## gas-phase dissociative ionization e⁻ + Te(tBu)F → Te(tBu) + F⁺ + 2 e⁻
CCSD(T)//ωB97X-D3(BJ) results
remark: not checked against measurements
thermodynamic energy threshold E_thr at 0 K: 20.97 eV

## reactant complex (RC) for the abstraction InF3(g) + CH3(g) → InF2(g) + CH3F(g), spin-1/2 state
PBE0-D3(BJ)//ωB97X-D3(BJ) results
remark: not checked against measurements
enthalpy change from the free reactants at 298 K: -52.6 kJ mol⁻¹

## gaseous Rh(hfac), name: (hexafluoroacetylacetonato)rhodium
ωB97M-V//ωB97X-D3(BJ) results
remark: a ground state's spin is unsure
weight of Rh-centered 4d orbitals in the vertical-ionization hole orbital: 62 %
weight of O-centered 2p orbitals in the vertical-ionization hole orbital: 29 %
√⟨r²⟩ of the orbital emptied upon vertical ionization: 1.7 Å

## O_i in an a-Al2O3 stack with TaN(001) electrodes on both sides, distance to the outermost electrode plane 1.8 Å, interface 2, sheet density 8.0×10¹³ cm⁻²
GGA-PBEsol results
remark: one site in one model; another form of the defect shifts it differently; only its sign was checked against measurements
electron Schottky barrier shift (positive if the effective work function rises): 0.04 eV